Calculated properties

1. C₁₄H₁₃N₃O₃ in #9: r²SCAN+rVV10 shifted to the HSE06 gap computed absorption onset relative to the band gap 0.03 eV, direct absorption edge (α = 10 μm⁻¹) 2.69 eV, α_direct at λ = 589 nm 0.00 per μm, ideal solar cell efficiency for a 0.5 μm thick absorber with direct absorption only 7.7 %
2. RbNdTe₂ in #166: r²SCAN+rVV10 shifted to the HSE06 gap (remark: 4f levels left out) computed absorption onset relative to the band gap 0.78 eV, direct absorption edge (α = 10 μm⁻¹) 2.81 eV, α_direct at λ = 589 nm 0.00 per μm, ideal solar cell efficiency for a 0.5 μm thick absorber with direct absorption only 5.9 %
3. KAg₂TaSe₄ in #40: r²SCAN+rVV10 shifted to the HSE06 gap computed absorption onset relative to the band gap 0.23 eV, direct absorption edge (α = 10 μm⁻¹) 3.02 eV, α_direct at λ = 589 nm 0.00 per μm, ideal solar cell efficiency for a 0.5 μm thick absorber with direct absorption only 8.9 %
4. Ag₆TeO₆ (silver orthotellurate) in #148: r²SCAN shifted to the HSE06 gap computed absorption onset relative to the band gap 0.85 eV, direct absorption edge (α = 10 μm⁻¹) 2.85 eV, α_direct at λ = 589 nm 1.1 per μm, ideal solar cell efficiency for a 0.5 μm thick absorber with direct absorption only 12.0 %
5. Mn₃Sc₃Se₈ in #166: r²SCAN shifted to the HSE06 gap computed absorption onset relative to the band gap 0.25 eV, direct absorption edge (α = 10 μm⁻¹) 0.83 eV, α_direct at λ = 589 nm 11 per μm, ideal solar cell efficiency for a 0.5 μm thick absorber with direct absorption only 13.1 %
6. C₁₆H₁₂ClFN₂ in #2: r²SCAN+rVV10 shifted to the HSE06 gap computed absorption onset relative to the band gap 0.08 eV, direct absorption edge (α = 10 μm⁻¹) 4.01 eV, α_direct at λ = 589 nm 0.00 per μm, ideal solar cell efficiency for a 0.5 μm thick absorber with direct absorption only 4.6 %
7. CaCu₂O₃ in #59: r²SCAN shifted to the HSE06 gap computed absorption onset relative to the band gap 0.22 eV, direct absorption edge (α = 10 μm⁻¹) 3.52 eV, α_direct at λ = 589 nm 0.00 per μm, ideal solar cell efficiency for a 0.5 μm thick absorber with direct absorption only 1.2 %
8. TbUSe₄ in #12: r²SCAN+rVV10 shifted to the HSE06 gap (remark: 4f levels left out) computed absorption onset relative to the band gap 0.17 eV, direct absorption edge (α = 10 μm⁻¹) 2.27 eV, α_direct at λ = 589 nm 5.2 per μm, ideal solar cell efficiency for a 0.5 μm thick absorber with direct absorption only 23.4 %
9. LiBaLaS3 in Pnma: r²SCAN+rVV10 shifted to the HSE06 gap computed absorption onset relative to the band gap 0.52 eV, direct absorption edge (α = 10 μm⁻¹) 3.81 eV, α_direct at λ = 589 nm 0.00 per μm, ideal solar cell efficiency for a 0.5 μm thick absorber with direct absorption only 2.9 %
10. TlGaOS in #29: r²SCAN+rVV10 shifted to the HSE06 gap computed absorption onset relative to the band gap 0.89 eV, direct absorption edge (α = 10 μm⁻¹) 3.07 eV, α_direct at λ = 589 nm 0.00 per μm, ideal solar cell efficiency for a 0.5 μm thick absorber with direct absorption only 6.3 %
11. Na₂FeTeO₆ in #146: r²SCAN+U shifted to the HSE06 gap computed absorption onset relative to the band gap 0.12 eV, direct absorption edge (α = 10 μm⁻¹) 1.71 eV, ideal solar cell efficiency for a 0.5 μm thick absorber with direct absorption only 20.0 %
12. Sn2TeS6 in P-31m: r²SCAN+rVV10 shifted to the HSE06 gap computed absorption onset relative to the band gap 0.65 eV, direct absorption edge (α = 10 μm⁻¹) 2.09 eV, α_direct at λ = 589 nm 13 per μm, ideal solar cell efficiency for a 0.5 μm thick absorber with direct absorption only 13.8 %